Calculated properties

Task: estimate the r2SCAN+rVV10 result for ordered K0.5Na1.5TlI3 (C2/m, No. 12).
Answer: average atomic basin volume of potassium from Bader analysis 22.4 Å³, average atomic basin volume of sodium from Bader analysis 10.4 Å³, average atomic basin volume of thallium from Bader analysis 33.5 Å³ and average atomic basin volume of iodine from Bader analysis 54.7 Å³

Task: estimate the r2SCAN result for Dy3Cu4Ge4 (Immm).
Answer: average atomic basin volume of dysprosium from Bader analysis 16.3 Å³, average atomic basin volume of copper from Bader analysis 14.4 Å³ and average atomic basin volume of germanium from Bader analysis 21.1 Å³

Task: estimate the r2SCAN+rVV10 result for strontium manganese arsenide (Sr2MnAs2) (Ibam, No. 72).
Answer: average atomic basin volume of strontium from Bader analysis 20.6 Å³, average atomic basin volume of manganese from Bader analysis 14.1 Å³ and average atomic basin volume of arsenic from Bader analysis 39.6 Å³

Q: What does r2SCAN+rVV10 give for cesium rubidium hafnium selenide (CsRbHfSe3) (C2/c, No. 15)?
A: The average atomic basin volume of cesium from Bader analysis is 41.5 Å³, the average atomic basin volume of rubidium from Bader analysis is 29.0 Å³, the average atomic basin volume of hafnium from Bader analysis is 14.9 Å³ and the average atomic basin volume of selenium from Bader analysis is 41.9 Å³.

Q: What does r2SCAN give for the Hf-Pt-Ga compound HfPtGa (P-62c, No. 190)?
A: The average atomic basin volume of hafnium from Bader analysis is 13.3 Å³, the average atomic basin volume of platinum from Bader analysis is 23.6 Å³ and the average atomic basin volume of gallium from Bader analysis is 14.7 Å³.

Q: What does r2SCAN give for neptunium carbide (NpC) (R-3m, No. 166)?
A: The average atomic basin volume of neptunium from Bader analysis is 18.1 Å³ and the average atomic basin volume of carbon from Bader analysis is 14.0 Å³.

Task: estimate the r2SCAN result for ordered HfIn0.5Al0.5 (P4/mmm, No. 123).
Answer: average atomic basin volume of hafnium from Bader analysis 18.1 Å³, average atomic basin volume of indium from Bader analysis 24.5 Å³ and average atomic basin volume of aluminum from Bader analysis 19.3 Å³

Task: estimate the r2SCAN result for potassium lithium copper fluoride (K3LiCu2F9) (P-3m1, No. 164).
Answer: average atomic basin volume of potassium from Bader analysis 16.8 Å³, average atomic basin volume of lithium from Bader analysis 3.0 Å³, average atomic basin volume of copper from Bader analysis 7.6 Å³ and average atomic basin volume of fluorine from Bader analysis 13.1 Å³

Task: estimate the r2SCAN+rVV10 result for sodium radium phosphide (Na2RaP2) (I4/mmm, No. 139).
Answer: average atomic basin volume of sodium from Bader analysis 9.9 Å³, average atomic basin volume of radium from Bader analysis 33.0 Å³ and average atomic basin volume of phosphorus from Bader analysis 36.9 Å³

Task: estimate the r2SCAN result for CaCrNb2N4 (Cmcm).
Answer: average atomic basin volume of calcium from Bader analysis 11.2 Å³, average atomic basin volume of chromium from Bader analysis 8.3 Å³, average atomic basin volume of niobium from Bader analysis 11.2 Å³ and average atomic basin volume of nitrogen from Bader analysis 12.4 Å³

Q: What does r2SCAN give for titanium zinc silicide (Ti2Zn5Si) (Pbam, No. 55)?
A: The average atomic basin volume of titanium from Bader analysis is 10.6 Å³, the average atomic basin volume of zinc from Bader analysis is 14.8 Å³ and the average atomic basin volume of silicon from Bader analysis is 18.6 Å³.

Q: What does r2SCAN give for AcHF4 (Cmcm, No. 63)?
A: The average atomic basin volume of actinium from Bader analysis is 20.6 Å³, the average atomic basin volume of hydrogen from Bader analysis is 0.9 Å³ and the average atomic basin volume of fluorine from Bader analysis is 16.2 Å³.

Q: What does r2SCAN give for the Sc-Rh-Cu compound Sc8RhCu2 (C2/m, No. 12)?
A: The average atomic basin volume of scandium from Bader analysis is 14.3 Å³, the average atomic basin volume of rhodium from Bader analysis is 41.0 Å³ and the average atomic basin volume of copper from Bader analysis is 33.5 Å³.

Q: What does r2SCAN give for barium yttrium copper silicide (BaYCuSi3) (Fmmm, No. 69)?
A: The average atomic basin volume of barium from Bader analysis is 24.6 Å³, the average atomic basin volume of yttrium from Bader analysis is 17.7 Å³, the average atomic basin volume of copper from Bader analysis is 18.7 Å³ and the average atomic basin volume of silicon from Bader analysis is 23.4 Å³.

Q: What does r2SCAN give for the Mn-Be compound MnBe2 (P63/mmc, No. 194)?
A: The average atomic basin volume of manganese from Bader analysis is 13.1 Å³ and the average atomic basin volume of beryllium from Bader analysis is 3.9 Å³.

Task: estimate the r2SCAN result for ordered CeIr2Ge0.5Si1.5 (P-4m2, No. 115).
Answer: average atomic basin volume of cerium from Bader analysis 18.6 Å³, average atomic basin volume of iridium from Bader analysis 22.3 Å³, average atomic basin volume of germanium from Bader analysis 13.6 Å³ and average atomic basin volume of silicon from Bader analysis 11.1 Å³